Calculated properties

r2SCAN meta-GGA gives Na₄(SeO₄)₂·3H₂O [Fdd2] a nearest-neighbour bond length d(H–O) of 0.97 Å, a nearest-neighbour bond length d(Se–O) of 1.64 Å and a nearest-neighbour bond length d(Na–O) of 2.29 Å. r2SCAN+rVV10 predicts that C18H14AuCl2PSe [P-1] has an E_hull of 175 meV per atom, a cohesive energy of 5.00 eV atom⁻¹, a D_calc of 2.32 g/cm³ and a DFT+SOC formation energy of -0.028 eV atom⁻¹. r2SCAN shifted to the HSE06 gap gives CaRhTeO₆ [P3̄1c] an ordinary refractive index at 589 nm of 2.58 and a refractive index for 589 nm light polarised parallel to the c-axis of 1.76. r2SCAN meta-GGA predicts that lanthanum platinum germanide (LaPtGe) [P6̄m2] has a nearest-neighbour bond length d(Pt–Ge) of 2.51 Å and a nearest-neighbour bond length d(La–Pt) of 3.28 Å. r2SCAN meta-GGA predicts that intermetallic Zr₅Pd [P4/mmm] has an average QTAIM charge of Zr of 0.35 e and an average QTAIM charge of Pd of -1.53 e. r2SCAN meta-GGA predicts that Ag3S2 [Fdd2] has a L* (CIELAB colour) of 56, an a* (CIELAB colour) of 12, a color parameter b* of 7 and a chroma (C*_ab) of 14. r2SCAN+rVV10 gives C₃₀H₂₆N₄S₄ [P1̄] a conduction-band density-of-states effective mass of 5.1 m_0, a 300 K effective density of conduction-band states N_C of 2.9e+20 per cm³, an energy separation to the next conduction band of 0.01 eV, a m_h of 5.7 m_0, a valence band DOS mass of 6.5 m_0 and a VB effective density of states at 300 K of 4.1e+20 per cm³. r2SCAN meta-GGA gives copper niobium oxide (Cu₃Nb₂O₈) [P1̄] an effective mass of holes at 44° to the c-axis of 4.7 m_0, a m_h* (27° from b) of 7.7 m_0 and a hole effective mass at 43° from the a axis of 8.4 m_0. r2SCAN + SOC predicts that C12H24MnN10O10 [P-1] has a magnetocrystalline anisotropy energy per unit volume of 0.0042 MJ/m³, a magnetocrystalline anisotropy (MCA) of 0.013 meV per magnetic atom and a spin magnetization of 0.12 T. r2SCAN meta-GGA gives intermetallic Ti₂Ir₉Zn [P4/mmm] a dip position in the reflection spectrum of 690 nm and a reflectance R(λ_dip) of 57 %. r2SCAN meta-GGA gives Rb₂Ag(SCN)₃ [P2₁/c] a conduction-band density-of-states effective mass of 0.97 m_0, a 300 K effective density of conduction-band states N_C of 2.4e+19 per cm³, an energy separation to the next conduction band of 0.09 eV, a m_h of 3.8 m_0, a valence band DOS mass of 3.9 m_0 and a VB effective density of states at 300 K of 1.9e+20 per cm³. r2SCAN meta-GGA gives intermetallic SrAg₄Zn₂ [I4/mmm] an average QTAIM charge of Sr of 1.37 e, an average QTAIM charge of Ag of -0.41 e and an average QTAIM charge of Zn of 0.14 e. r2SCAN meta-GGA predicts that calcium zirconium nitride (CaZr₄N₅) [Immm] has an interband contribution to ε_2 at 0.5 eV of 14, an interband contribution to ε_2 at 0.75 eV of 34, an interband contribution to ε_2 at 1 eV of 15, an interband contribution to ε_2 at 1.25 eV of 9.1, an interband contribution to ε_2 at 1.5 eV of 5.0 and an interband contribution to ε_2 at 2 eV of 1.6. r2SCAN+rVV10 gives Ga5P3Te3 [Pmm2] a gallium 4s occupation number per atom of 1.1, an occupied Ga 4s band centre relative to E_F of -8.48 eV, a gallium 4p occupation number per atom of 1.9, a phosphorus 3p occupation number per atom of 3.7, an occupied P 3p band centre relative to E_F of -4.72 eV and a tellurium 5s occupation number per atom of 1.7. r2SCAN meta-GGA predicts that Ra2ZrSnO6 [Fm-3m] has a VB1–VB2 splitting of 0.00 eV. HSE06 hybrid DFT gives LiGaHfCl6 [P-31c] a calculated E_g (direct) of 3.81 eV, a calculated band gap with SOC of 3.49 eV and a calculated min. direct gap (incl. SOC) of 3.75 eV. r2SCAN+U gives BaLaCoO4 [Cm] a stiffness coefficient c44 of 64.0 GPa, a stiffness coefficient c55 of 64.4 GPa, a stiffness coefficient c66 of 64.2 GPa, a stiffness coefficient c15 of 0.0 GPa, a stiffness coefficient c25 of -1.4 GPa and a stiffness coefficient c35 of 0.8 GPa. r2SCAN+U gives Ca3ZnMnO6 [R-3c] a zinc 3d occupation number per atom of 10, an occupied Zn 3d band centre relative to the VBM of -4.71 eV, a manganese 3d occupation number per atom of 4.8, an occupied Mn 3d band centre relative to the VBM of -3.61 eV, an oxygen 2p occupation number per atom of 5.2 and an occupied O 2p band centre relative to the VBM of -2.03 eV. r2SCAN + SOC gives K₂PdAs₂Se₆ [P3̄] a valence-band spin splitting Δ_v of 0.00 meV, a k-linear spin-splitting coefficient of the valence band of 0.00 eV Å, a SOC-induced conduction-band spin splitting of 0.00 meV and a spin-splitting parameter α of the conduction band of 0.00 eV Å. r2SCAN+rVV10 predicts that La₆PTe₃S₂ [C2/m] (remark: metallic, and in good metals electrons carry most of the heat) has a ratio of bulk to shear moduli (K/G) of 1.84, a compressional wave velocity of 4.44 km s⁻¹, a transverse sound velocity of 2.49 km s⁻¹, a mean sound velocity v_m of 2.77 km s⁻¹, a Debye temperature T_D of 267 K and a κ_min of 0.55 W/m-K. HSE06 hybrid DFT predicts that sodium tetrafluoroaurate [I4/mcm] has a calculated E_gap of 4.24 eV. r2SCAN meta-GGA gives lithium copper fluorosulfate [C2/c] a shear modulus G of 31.0 GPa, a modulus of elasticity in tension of 79.8 GPa, a Poisson's ratio ν of 0.29, a D_calc of 3.52 g/cm³, a bulk modulus (K) of 53.0 GPa and a universal elastic anisotropy index of 2.4. r2SCAN meta-GGA gives strontium gallium aluminum germanide (SrGa₂AlGe) [Imm2] a N_4d(E_F) of Sr in states/(eV·Sr atom) of 0.28, a N_4s(E_F) of Ga in states/(eV·Ga atom) of 0.091, a N_4p(E_F) of Ga in states/(eV·Ga atom) of 0.20, a N_3p(E_F) of Al in states/(eV·Al atom) of 0.21, a N_4s(E_F) of Ge in states/(eV·Ge atom) of 0.12 and a N_4p(E_F) of Ge in states/(eV·Ge atom) of 0.17. r2SCAN meta-GGA gives sodium chromium plutonium sulfide (Na₃CrPu₃S₈) [R3̄m] a net spin moment of 1.13 μ_B/atom. HSE06 hybrid DFT gives MnFe(PO4)2 [Pmn21] a highest Fe on-site moment magnitude within atom-centered spheres of 4.00 Bohr magnetons and a highest Mn on-site moment magnitude within atom-centered spheres of 3.29 Bohr magnetons. r2SCAN meta-GGA gives intermetallic Y₃TiPt₁₂ [P4/mmm] a reflectance at a wavelength of 450 nm of 64 %, a reflectance at a wavelength of 550 nm of 57 %, a reflectance at a wavelength of 633 nm of 57 % and a reflectance at a wavelength of 650 nm of 57 %. r2SCAN meta-GGA predicts that Ca2Pt4Zn3Al [P-4m2] has an average interband dielectric loss factor ε″ over the 800–2500 nm band of 41. r2SCAN meta-GGA gives Pd₈Si₂Se [C2/m] a reflectance at a wavelength of 450 nm of 51 %, a reflectance at a wavelength of 550 nm of 54 %, a reflectance at a wavelength of 633 nm of 57 % and a reflectance at a wavelength of 650 nm of 57 %. r2SCAN+rVV10 gives C₆H₈ClNO [P2₁/c] an E_hull of 163 meV per atom, a cohesive energy of 4.66 eV atom⁻¹ and a D_calc of 1.50 g/cm³. r2SCAN meta-GGA gives calcium nickel iridium germanide (Ca₂Ni₄IrGe₃) [P4̄m2] a Fermi-level DOS including spin-orbit effects of 0.83 per eV per atom. r2SCAN meta-GGA gives tantalum germanide (Ta₂Ge) [I4/mcm] a C_abs/V of a small sphere in water (400–700 nm) of 11 μm²/μm³ and a C_abs/V of a small sphere in water (700–1350 nm) of 5.7 μm²/μm³. r2SCAN meta-GGA predicts that Bi₃O₄F [C2/c] has an E_hull of 31 meV per atom, a cohesive energy of 3.89 eV atom⁻¹, a D_calc of 8.38 g/cm³ and a DFT+SOC formation energy of -1.337 eV atom⁻¹.